First-principles data

When vanadium at an interstitial site in Mo2C (dimolybdenum carbide) [Pbcn, #60] is calculated with r2SCAN, the net Bader charge of vanadium is 0.87 e, the V site moment, m(V) is 0 μB, the trace of the relaxation volume tensor is 12.2 Å3, the d_min(V-C) is 2.20 Å and the d_min(V-Mo) is 2.27 Å.
When diffusion of interstitial vanadium in ZrN (zirconium nitride) [Fm-3m, #225] is calculated with r2SCAN, the Bader charge of V in the lowest-energy configuration is 0.81 e, the μ(V) in the lowest-energy state is 0 μB, the ΔV_rel (ground state) is 18.8 Å3, the closest V-N contact in the lowest-energy structure is 1.96 Å and the closest V-Zr contact in the lowest-energy structure is 2.07 Å.
We ran r2SCAN on vacancy-assisted vanadium migration in RuAl (ruthenium aluminide) [Pm-3m, #221] (substitutional on the Al site, paired with V_Al) and found that its Q_B(V, TS) from Bader charge analysis is 1.12 e, its local magnetic moment on V in the transition state is 0 μB, its relaxation volume at the saddle point is 0.3 Å3 and its shortest V-Ru interatomic distance at the saddle point is 2.27 Å.